surface-hydroxylated m-ZrO₂(1̄11) (4.5 OH_br/nm²), surface Zr atom (bonded to 6 O, and to O of the adsorbate; 1.6 Å below the adsorbate-free surface's top heavy atom) beside reacted MeSO3H (split into CH3O3S (on Zr) and H (on O)), coverage 0.75 per nm²
functional: PBEsol ΔSCF on r2SCAN+rVV10 geometries
remark: its lab check passed, but had no case like this; its calibration, in a metal, may not carry over; other products may be lower; less sure for a transition metal in a compound
Zr 3d5/2 BE (vs. E_vac of the adsorbate-free surface, one-point calibration to experiment): 185.58 eV